Computed values

compound & space group & theory & result \\
\hline
MnGe$_{2}$I$_{6}$ & P$\bar{3}$1m & r2SCAN+U+rVV10 & sizes of spin moments (with spin-orbit coupling, Mn) 4.62 μB \\
Hf$_{2}$ZrTiN & P4/mmm & r2SCAN & sizes of spin moments (with spin-orbit coupling, Ti) 1.00 μB \\
CeIrSb & Pnma & r2SCAN & sizes of spin moments (with spin-orbit coupling, Ce) 0.75 μB \\
RbBiCu$_{2}$F$_{8}$ & I422 & r2SCAN & sizes of spin moments (with spin-orbit coupling, Cu) 0.75 μB \\
NiTh(PO$_{4}$)$_{2}$ & P$\bar{3}$m1 & r2SCAN+U & sizes of spin moments (with spin-orbit coupling, Ni) 1.75 μB \\
RaMnSbF & P4/nmm & r2SCAN+rVV10 & sizes of spin moments (with spin-orbit coupling, Mn) 4.20 μB \\
Na$_{2}$TlNiO$_{4}$ & P2/m & r2SCAN+U & sizes of spin moments (with spin-orbit coupling, Ni) 1.11 μB \\
Sc$_{2}$Co$_{3}$Pt & P6$_{3}$/mmc & r2SCAN & sizes of spin moments (with spin-orbit coupling, Sc) 0.34 μB; sizes of spin moments (with spin-orbit coupling, Co) 1.69 μB; net spin moment (with spin-orbit coupling) 3.60 μB per formula unit \\
Cs2Pt3US6 & Fmmm & r2SCAN+rVV10 & sizes of spin moments (with spin-orbit coupling, U) 1.71 μB; net spin moment (with spin-orbit coupling) 1.89 μB per formula unit \\
RbPuTe$_{2}$ & P6$_{3}$/mmc & r2SCAN+rVV10 & sizes of spin moments (with spin-orbit coupling, Pu) 4.79 μB; net spin moment (with spin-orbit coupling) 4.86 μB per formula unit \\
Cs$_{2}$AuO$_{2}$ & I4/mmm & r2SCAN+rVV10 & sizes of spin moments (with spin-orbit coupling, Au) 0.23 μB; sizes of spin moments (with spin-orbit coupling, O) 0.33 μB \\
TaMnGa & Imma & r2SCAN & sizes of spin moments (with spin-orbit coupling, Mn) 3.05 μB \\